Computed values

Task: estimate the r2SCAN molecular dynamics result for the recoil ejection of NH3 from the surface of rearranged form of amorphous Si3N4 with NH2 and NH, then modified (added HCl: 3.4 per nm²) (kick along the outward normal to the group NH3 as a whole, which has 1 N-Si bond to the surface and whose N lies 2.00 Å below the highest atom, 1.16 nm² cell at 0 K, one trajectory after a recoil of 4.206 eV) (remark: may be off, as the trajectory didn't conserve energy well; a learned potential made the glass).
Answer: displacement of the most displaced slab atom as the departing NH3 clears the surface 1.32 Å